1. the reaction CCHCHCHC* → CHCHC* + CHC* on Ru(10-11): harmonic transition-state theory on rev-vdW-DF2 (remark: this method missed its lab check on barriers) lg(k_fwd/s⁻¹) at 200 °C 2.3, lg(k_fwd/s⁻¹) at 300 °C 4.2, lg(k_fwd/s⁻¹) at 400 °C 5.5, log10 of the reverse rate constant in s⁻¹ at 300 °C, per site at unit coverages 3.1
2. the reaction SiH3SiH2* → SiH3* + SiH2* on Si-terminated NiSi2(111): harmonic transition-state theory on rev-vdW-DF2 (remark: this method missed its lab check on barriers) lg(k_fwd/s⁻¹) at 200 °C 5.1, lg(k_fwd/s⁻¹) at 300 °C 6.3, lg(k_fwd/s⁻¹) at 400 °C 7.1, log10 of the reverse rate constant in s⁻¹ at 300 °C, per site at unit coverages 4.5